Computed values

Q: What does r²SCANh give for orthorhombic Y$_{2}$TiO$_{5}$ (space group Pnma)?
A: The formation energy is -3.77 eV/atom.